DFT results

Si₅C₃ [Pm, monoclinic] / DFT-r2SCAN / computed band gap 0.00 eV
SnSiS₂Se₂, nanosheet, on the lattice of SnGeS2Se2 / DFT-PBE / mean distance to the nearest neighbour 2.468 Å / height between the outermost atoms 2.916 Å / mean distance from the Si site to its 6 nearest neighbours 2.470 Å